Task: estimate the r²SCAN+rVV10 result for CoTaTe2 (P2_1/c, #14).
Answer: net magnetic moment μ 0.00 Bohr magnetons per atom

Q: What does optB86b-vdW give for Zr3Te2 (I4/mmm)?
A: The net magnetic moment μ is 0.00 Bohr magnetons per atom.

Task: estimate the rev-vdW-DF2 result for Ge2Sb2Se5 (P-3m1, #164).
Answer: net magnetic moment μ 0.00 Bohr magnetons per atom

Q: What does r²SCAN+rVV10 give for K2Na4Co2O5 (P42/mnm)?
A: The net magnetic moment μ is 0.00 Bohr magnetons per atom.

Q: What does HSE06 give for In2SSn (I-42d, #122)?
A: The net magnetic moment μ is 0.00 Bohr magnetons per atom.

Q: What does HSE06 give for B2CsNbO6 (Pmn2_1, #31)?
A: The net magnetic moment μ is 0.00 Bohr magnetons per atom.

Task: estimate the r2SCAN result for AlC3V4 MAX phase.
Answer: net magnetic moment μ 0.00 Bohr magnetons per atom

Q: What does r²SCAN+rVV10 give for AsCuGa2S2 (I-4m2, #119)?
A: The net magnetic moment μ is 0.00 Bohr magnetons per atom.

Task: estimate the r2SCAN result for Co5MgTi4 (P4/mmm, #123) (remark: the magnetic order is undecided).
Answer: net magnetic moment μ 0.33 Bohr magnetons per atom

Q: What does r2SCAN give for AgAlTe4Zn2 (I-4, #82)?
A: The net magnetic moment μ is 0.00 Bohr magnetons per atom.

Q: What does r²SCAN+rVV10 give for BeGeRu2 (Fm-3m, #225)?
A: The net magnetic moment μ is 0.00 Bohr magnetons per atom.

Task: estimate the r2SCAN result for HfZn (Pm-3m, #221).
Answer: net magnetic moment μ 0.00 Bohr magnetons per atom